{"compound": "Si5C", "space_group": "P-6m2", "system": "uniaxial strain ε = -1% along [1-100]", "method": "MEAM (force field)", "energy relative to the unstrained cell [meV/atom]": -0.986, "uniaxial stress, positive in tension [GPa]": -2.497}
{"compound": "alpha-diplatinum silicide", "system": "-1.2% (100) biaxial strain", "method": "PET-OMAD-S (machine-learned potential)", "remark": "doubtful", "energy relative to the unstrained cell [meV/atom]": 3.403, "mean in-plane stress, positive in tension [GPa]": -3.054}
{"compound": "RaS2", "space_group": "C2/c", "system": "+0.8% (001) biaxial strain", "method": "DFT-PBEsol", "energy relative to the unstrained cell [meV/atom]": 0.528, "mean in-plane stress, positive in tension [GPa]": 0.351}
{"compound": "ordered Ga0.8Al0.2P0.2As0.8", "space_group": "R3m", "system": "-2.25% (0001) biaxial strain", "method": "GFN1-xTB (tight binding)", "energy relative to the unstrained cell [meV/atom]": 9.859, "mean in-plane stress, positive in tension [GPa]": -3.161}
{"compound": "ordered HgSn0.5Si0.5As2", "space_group": "I-4", "system": "+1% (001) biaxial strain", "method": "SG4", "energy relative to the unstrained cell [meV/atom]": 1.104, "mean in-plane stress, positive in tension [GPa]": 0.681}
{"compound": "BaCO3", "space_group": "R3m", "system": "+1% biaxial strain in the (0001) plane, other dimensions held", "method": "WC", "energy relative to the unstrained cell [meV/atom]": 1.593, "mean in-plane stress, positive in tension [GPa]": 1.684}
{"compound": "AgGaCl3Br", "space_group": "P1", "system": "uniaxial strain ε = -2% along [100]", "method": "DFT-r2SCAN", "energy relative to the unstrained cell [meV/atom]": 0.131, "uniaxial stress, positive in tension [GPa]": -0.078}
{"compound": "ordered Cs0.5K0.5SbS0.5Se1.5", "space_group": "P1", "system": "-1.5% (001) biaxial strain", "method": "DFT (LDA)", "energy relative to the unstrained cell [meV/atom]": 1.176, "mean in-plane stress, positive in tension [GPa]": -0.392}
{"compound": "BeCd3S4", "space_group": "P-43m", "system": "+1% (001) biaxial strain", "method": "DFT-PBEsol", "energy relative to the unstrained cell [meV/atom]": 0.836, "mean in-plane stress, positive in tension [GPa]": 0.684}
{"compound": "Sr2OIBr", "space_group": "Ima2", "system": "-1.5% (100) biaxial strain", "method": "r²SCAN+SOC", "energy relative to the unstrained cell [meV/atom]": 1.948, "mean in-plane stress, positive in tension [GPa]": -0.735}
{"compound": "GaB2P3", "space_group": "P3m1", "system": "+0.8% (0001) biaxial strain", "method": "DFT-PBEsol", "energy relative to the unstrained cell [meV/atom]": 1.336, "mean in-plane stress, positive in tension [GPa]": 2.002}
{"compound": "InAl2P3", "space_group": "I-4m2", "system": "uniaxial ε_[001] = +3%, ε⊥ = 0", "method": "DFT (LDA)", "energy relative to the unstrained cell [meV/atom]": 7.004, "uniaxial stress, positive in tension [GPa]": 3.403}
{"compound": "Ni3C", "space_group": "R-3c", "system": "-1.2% biaxial strain in the (0001) plane", "method": "MACE-MPA-0 (machine-learned potential)", "energy relative to the unstrained cell [meV/atom]": 2.792, "mean in-plane stress, positive in tension [GPa]": -3.859}
{"compound": "ordered Ga0.5Al0.5As0.5Sb0.5", "space_group": "R3m", "system": "-3% equibiaxial strain in (0001), other strain components zero", "method": "optB88-vdW", "energy relative to the unstrained cell [meV/atom]": 20.87, "mean in-plane stress, positive in tension [GPa]": -4.378}
{"compound": "ordered BaPdTe0.75Se0.25", "space_group": "Imm2", "system": "+3% (010) biaxial strain", "method": "DFT-r2SCAN", "energy relative to the unstrained cell [meV/atom]": 20.75, "mean in-plane stress, positive in tension [GPa]": 3.680}
{"compound": "Ca2AuBi", "space_group": "Fm-3m", "system": "-2.25% equibiaxial strain in (001), other strain components zero", "method": "DFT-HSE06", "energy relative to the unstrained cell [meV/atom]": 10.37, "mean in-plane stress, positive in tension [GPa]": -2.809}